According to PBE, the GaAlAsSb (112̄0) surface [P3m1] (8.4 Å film) has a γ_surf of 0.41 J/m².
According to PBEsol, a Hg_Ga center in In₃GaAlP₅ [R3m] (1 in 4) has a unit-cell parameter a of 4.040 Å, a c of 49.81 Å, an average distance from the dopant site to its 4 nearest neighbors of 2.541 Å and a relative change in volume per atom of 0.736 %.
At the PBE+D3(BJ) level, a neutral H interstitial in Sn2S3Se [P3m1] (24-atom cell) shows a maximum displacement of a host atom from its unrelaxed position of 0.136 Å.
At the PBE level, the InAlAsSb (112̄0) surface [R3m] (6.6 Å film) shows an electron affinity of 4.57 eV.
At the r2SCAN level, antifluorite Mg₂Ge shows a calculated direct band gap of 1.667 eV. When it is measured, the smallest direct gap is 1.64 eV.
According to PBE+D3, SnSi₃C₂Ge₂ [P3m1] has a mean density of states in a window of roughly ±0.4 eV centred on EF of 0.119 states/eV per atom.
According to r2SCAN, the CrF₃ (101̄0) surface [R3̄c] (5.7 Å film) (remark: doubtful: it includes the strain energy of another functional's geometry) has a γ_surf of 1.39 J/m².
At the r2SCAN level, a neutral N vacancy in Ti3AlN4 [P-43m] (32-atom cell, from the pure elements) shows a formation enthalpy of 3.99 eV.
According to PET-OMat-S (machine-learned potential), a Sb_As center (next to 3 Hf and 6 Ru) in Hf₃Ru₃As₂P [P3] (1 in 6) has a substitution energy E_sub of 0.98 eV.
At the PBEsol level, a neutral V_O center in MgGeO₃ ilmenite (40-atom cell) shows a mean outward NN displacement Δr around the defect of 0.001 Å and a maximum displacement of a host atom from its unrelaxed position of 0.292 Å.
According to PBEsol+D3(BJ), the HgZn₃S₄ (010) surface [Cm] (3.9 Å film) (remark: doubtful: it includes the strain energy of another functional's geometry) has a γ_surf of 0.62 J/m².
According to PBEsol, an In_Zn center in Mg₂CdZnTe₄ [P3m1] (1 in 4) (remark: doubtful: the moment doesn't fit the electron count, so bands are partly filled on this k-mesh) has a calculated largest gap near EF of 0.601 eV and a calculated HOMO-LUMO gap of 0.000 eV.
According to PBE, MgCu₂SiSe₄ [Pmn2₁] has a calculated band gap Eg of 0.94 eV.
According to PBE, MgCdO₂ [P4/mmm] (remark: doubtful: it includes the strain energy of another functional's geometry) has an enthalpy of mixing ΔH_mix from the Fm3̄m end members MgO and CdO of 140.2 meV/atom.
According to HSE06, the MgO (001) surface [Fm3̄m] (4.3 Å film) has an electron affinity of 1.68 eV. In experiments on MgO (Fm-3m), the electron affinity is 0.85 eV.
According to PBEsol, BN [P6̄m2] (remark: doubtful: it includes the strain energy of another functional's geometry) has an E_form of -1.32 eV per atom. When BN (hexagonal, P63/mmc) is measured, the formation enthalpy is -254.4 kJ/mol (298 K).
According to PBE, a neutral Hf vacancy in HfZr3O8 [P-4m2] (48-atom cell) has a mean outward NN displacement Δr around the defect of 0.117 Å and a maximum displacement of a host atom from its unrelaxed position of 0.200 Å.
According to PBEsol, the TiP-type ZrAs (112̄0) surface (5.7 Å film) has an electron work function of 4.04 eV.
According to PBE, perovskite NaZnF₃ has a calculated direct band gap of 3.832 eV.
According to r²SCAN+rVV10, Pt₃S₂Se₄ [C2/m] has a mean density of states in a window of roughly ±0.4 eV centred on EF of 0.123 states/eV per atom.
According to HSE06, a Mn_Sc center in a sheet of ScBiSb₂Se₆ (1 in 4) has a calculated largest gap near EF of 0.818 eV, a total spin magnetic moment of the cell of 4 μB and a maximum site-projected spin moment of 4.185 μB.
According to PBE+U, a neutral W vacancy (site 2 of 2) in W3Mo2N5 [P-6m2] (40-atom cell) has a mean density of states in a window of roughly ±0.4 eV centred on EF of 0.461 states/eV per atom.
According to rev-vdW-DF2, H2MnO2 [C2/m] has a unit-cell parameter a of 5.723 Å, a unit-cell parameter b of 3.317 Å and a c of 4.625 Å.
At the PBEsol level, the BaZrS₃ (112̄0) surface [P3m1] (4.5 Å film) shows a γ_surf of 0.26 J/m².